{"formula": "Mg2GaAsN4", "sg": "Pmn21", "xc": "the Bethe-Salpeter equation (on r2SCAN's bands)", "BSE-calculated electron–hole binding energy of the lowest-lying spin-singlet exciton [eV]": 0.171, "energy offset ΔE of the lowest optically bright exciton from the lowest singlet state [meV]": 93, "energy of the first non-dark singlet exciton relative to the lowest singlet [meV]": 93}
{"formula": "natisite-type Na2TiGeO5", "case": "gap: HSE06", "xc": "the Bethe-Salpeter equation (on r2SCAN's bands)", "BSE-calculated electron–hole binding energy of the lowest-lying spin-singlet exciton [eV]": 1.781, "energy offset ΔE of the lowest optically bright exciton from the lowest singlet state [meV]": 509, "energy of the first non-dark singlet exciton relative to the lowest singlet [meV]": 207, "total oscillator strength of the lowest bright exciton [per nm³]": 2.67, "polarization-maximized oscillator strength of the lowest bright excitonic transition [per nm³]": 4.0, "exciton singlet–triplet splitting [meV]": 332.9}